According to optB88-vdW//rev-vdW-DF2, the dissociation of adsorbed SiI2CH3 into adsorbed CH3 and SiI2 on the Si-terminated Mo3Si(110) surface (remark: the same calculation in rev-vdW-DF2 missed its lab check) has an activation barrier relative to the adsorbed reactant of 1.52 eV.

According to RPBE//rev-vdW-DF2, the reaction CCCHCHCC* → CHCHCC* + C2* on Si/Ti-terminated C54-TiSi2(131) (axes a < b < c) (remark: the saddle has no imaginary mode on a rigid slab; a much lower path may exist; the saddle is mainly another motion than the bond's breaking) has an activation barrier relative to the adsorbed reactant of 1.74 eV.

At the optB88-vdW//rev-vdW-DF2 level, the dissociation of adsorbed CH3CHC(CH)CHCHCH into adsorbed CHCHCHCCH and CH3CH on the Si-terminated CoSi2(111) surface (remark: the same calculation in rev-vdW-DF2 missed its lab check) shows an activation barrier relative to the adsorbed reactant of 1.00 eV.

According to RPBE//rev-vdW-DF2, Br loss from adsorbed MoO2(NH3)Br2 to give MoO2(NH3)Br* and Br* on β-Mo2N(001) with Mo/N termination (remark: further bonds break past the saddle) has an activation barrier relative to the adsorbed reactant of 0.56 eV.

According to rev-vdW-DF2, surface decomposition of SiI3* to SiI2* + I* on the Si termination of NbSi2(10-12) (remark: this method missed its lab check) has an activation barrier relative to the adsorbed reactant of 0.07 eV.

According to rev-vdW-DF2, the F-transfer step from adsorbed AlHF to the Mo(110) surface, AlHF* → AlH* + F* (remark: this method missed its lab check) has an activation barrier relative to the adsorbed reactant of 1.08 eV.

At the rev-vdW-DF2 level, the surface reaction cyclo[CCCH2CH2CCH(O)CH2CH2](ads) → cyclo[CCCH2CH2CH(O)CCHCH2](ads) + H(ads) on Ir(211) (remark: this method missed its lab check) shows an activation barrier relative to the adsorbed reactant of 0.48 eV.

At the RPBE//rev-vdW-DF2 level, c-C5(ads) → CCCCC(ads) on Rh(211) (ring-C5: a ring of bare carbon atoms) (remark: the surface itself rearranges) shows an activation barrier relative to the adsorbed reactant of 0.63 eV.